DFT results

Q: What does PW91 give for the CsCl-type AlPd(110) surface (thickness t = 6.5 Å) (remark: doubtful: it includes the strain energy of another functional's geometry)?
A: The γ_surf is 1.11 J m⁻².

Q: What does PET-OMat-S (machine-learned potential) give for the orthorhombic Zr3TiN2(010) surface (Amm2) (thickness t = 7.7 Å)?
A: The γ_surf is 1.92 J m⁻².

Task: estimate the PET-MAD-S 1.6 (machine-learned potential) result for the rhombohedral CaGa2Sb2(11-20) surface (R-3m) (thickness t = 8.7 Å).
Answer: γ_surf 0.72 J m⁻²

Task: estimate the RPBE result for the orthorhombic platinum monosilicide(100) surface (Pnma) (thickness t = 11.3 Å) (remark: doubtful: it includes the strain energy of another functional's geometry).
Answer: γ_surf 1.37 J m⁻²

Task: estimate the AM05 result for the rhombohedral CuNbO3(11-20) surface (R-3c) (thickness t = 7.7 Å) (remark: doubtful: it includes the strain energy of another functional's geometry).
Answer: γ_surf 1.00 J m⁻²

Task: estimate the EAM (force field) result for the 4H-gold(0001) surface (P63/mmc) (thickness t = 16.7 Å).
Answer: γ_surf 0.78 J m⁻²
Experiment gives Au (Fm-3m) a mean surface energy of 1.41 J/m² (at melting point, in vacuum, zero creep).

Task: estimate the PET-OMat-S (machine-learned potential) result for the trigonal HgZnSe2(11-20) surface (P3m1) (thickness t = 4.2 Å).
Answer: γ_surf 0.11 J m⁻²

Q: What does LDA give for the (001) surface of C49 TiSi2 (Cmcm) (8.8 Å film)?
A: The γ_surf is 1.93 J m⁻².

Task: estimate the PBEsol result for the orthorhombic W2CoPtP2(100) surface (Pmn21) (thickness t = 7.9 Å) (remark: doubtful: it includes the strain energy of another functional's geometry).
Answer: γ_surf 2.27 J m⁻²

Q: What does PBE give for the hcp technetium(10-10) surface (P63/mmc) (thickness t = 14.1 Å) (remark: doubtful: it includes the strain energy of another functional's geometry)?
A: The γ_surf is 2.52 J m⁻².

Q: What does PBEsol give for the hexagonal Pt2Si3(0001) surface (P63/mmc) (thickness t = 18.1 Å)?
A: The γ_surf is 1.33 J m⁻².

Task: estimate the LDA result for the tetragonal KLaTi2O6(100) surface (I-42m) (thickness t = 8.3 Å) (remark: doubtful: it includes the strain energy of another functional's geometry).
Answer: γ_surf 1.21 J m⁻²

Q: What does PBE give for the rhombohedral Ga2NP(11-20) surface (R3m) (thickness t = 7.1 Å)?
A: The γ_surf is 0.44 J m⁻².

Q: What does PBE give for the hexagonal LiMg2(0001) surface (P63/mmc) (thickness t = 7.6 Å)?
A: The γ_surf is 0.67 J m⁻².

Q: What does r2SCAN give for the orthorhombic TiPtSiGe(100) surface (Pmn21) (thickness t = 7.3 Å) (remark: doubtful: it includes the strain energy of another functional's geometry)?
A: The γ_surf is 1.64 J m⁻².

Q: What does PBE give for the (110) surface of TiGeSi (F222) (8.5 Å film)?
A: The γ_surf is 1.83 J m⁻².

Q: What does LDA give for the monoclinic InGa2Al3Sb6(100) surface (C2) (thickness t = 13.3 Å) (remark: doubtful: it includes the strain energy of another functional's geometry)?
A: The γ_surf is 0.69 J m⁻².

Q: What does LDA give for the orthorhombic AlB2P3(110) surface (Cmc21) (thickness t = 10.3 Å) (remark: doubtful: it includes the strain energy of another functional's geometry)?
A: The γ_surf is 1.35 J m⁻².

Q: What does PBEsol give for the monoclinic Na2AgIn3S6(010) surface (C2/m) (thickness t = 5.7 Å)?
A: The γ_surf is 0.62 J m⁻².

Q: What does PBEsol give for the (111) face of auricupride (AuCu3) (thickness t = 6.5 Å) (remark: doubtful: the k-mesh, or the interpolation on it, may be too coarse)?
A: The γ_surf is 1.43 J m⁻².

Q: What does PET-OMat-S (machine-learned potential) give for the (001) surface of MnP-type NiSi (Pnma) (11.2 Å film)?
A: The γ_surf is 1.81 J m⁻².

Q: What does PET-MAD-S 1.6+D3(BJ) (machine-learned potential) give for the (11-20) surface of InAlSb2 (R3m) (6.8 Å film)?
A: The γ_surf is 0.67 J m⁻².

Task: estimate the optB88-vdW result for the (110) surface of VNiSi (F-43m) (9.7 Å film) (remark: doubtful: it includes the strain energy of another functional's geometry).
Answer: γ_surf 2.04 J m⁻²

Q: What does PBEsol give for the wurtzite aluminum monophosphide(10-10) surface (P63mc) (thickness t = 13.4 Å)?
A: The γ_surf is 0.87 J m⁻².

Q: What does MACE-MPA-0 (machine-learned potential) give for the (010) surface of M'-YTaO4 (P2/c) (16.6 Å film)?
A: The γ_surf is 0.60 J m⁻².

Task: estimate the PBE result for the cubic tantalum monoboride(001) surface (Fm-3m) (thickness t = 11.5 Å).
Answer: γ_surf 2.19 J m⁻²

Q: What does r2SCAN give for the ThCr2Si2-type BaRu2As2(101) surface (thickness t = 3.9 Å) (remark: doubtful: it includes the strain energy of another functional's geometry)?
A: The γ_surf is 1.30 J m⁻².

Task: estimate the PBE result for the cubic indium monophosphide(110) surface (F-43m) (thickness t = 10.5 Å).
Answer: γ_surf 0.59 J m⁻²
As measured, it has a surface energy of 0.86 J/m² (single crystal, (110) face, indentation bend fracture).

Q: What does LAK give for the rhombohedral germanium(II) sulfide(11-20) surface (R3m) (thickness t = 22.6 Å) (remark: doubtful: it includes the strain energy of another functional's geometry)?
A: The γ_surf is -0.11 J m⁻².

Q: What does LDA give for the (11-20) surface of AgBiS2 (R-3m) (8.1 Å film)?
A: The γ_surf is 0.67 J m⁻².

Q: What does LDA give for the (10-10) surface of wurtzite BeO (P63mc) (9.3 Å film) (remark: doubtful: it includes the strain energy of another functional's geometry)?
A: The γ_surf is 1.71 J m⁻².

Task: estimate the PET-MAD-S 1.6 (machine-learned potential) result for the trigonal ScGaN2(11-20) surface (P3m1) (thickness t = 10.1 Å).
Answer: γ_surf 1.47 J m⁻²